Calculated properties

scalar-relativistic r2SCAN gives a free pair of neutral nitrogen and silicon atoms (lowest-lying state found, unrestricted orbitals) (remark: the basis may hold a barely bound electron too tightly) an excess of α over β electrons at an interatomic distance of 0.15 Å of 1.